Simulation summary

CsBe4P3 (P4/mmm), +1% uniaxial strain along [100]; GGA-PBEsol; strain energy per atom: 0.720 meV per atom; longitudinal stress in uniaxial tension (+) or compression (−): 1.423 GPa
tetragonal KGaSnS4 (I-4); HSE; calculated energy gap: 3.6 eV; vs experimental value: KGaSnS4 (cubic, Pa-3): band gap = 2.1 eV
tetragonal V3Mo2Rh (P4/mmm), on the lattice of Ta3Mo2Rh; SG4; D(E) averaged from about 0.2 eV below to about 0.2 eV above EF: 0.974 states/eV per atom
tetragonal NaBa4CuC2O10 (I-42m), at 3 GPa; DD-RSH-CAM; calculated energy gap: 5.2 eV
tetragonal Ti2Ag (I4/mmm); WC; lowest ω_opt(Γ) (< 0 if imaginary): 135.0 cm^-1
PbFCl-type zirconium oxysulfide; r²SCAN; shear modulus (VRH average): 93.63 GPa; E_VRH: 239.3 GPa; elastic constant C11: 296.4 GPa; elastic constant C12: 134.4 GPa; elastic constant C13: 117.6 GPa
cubic PdAu2In (F-43m); r²SCAN; atomic volume: 18 A^3/atom
rhombohedral ordered Ga0.2Al0.8P0.8As0.2 (R3m); LDA; orientationally averaged effective hole mass (harmonic average): 0.324 m_0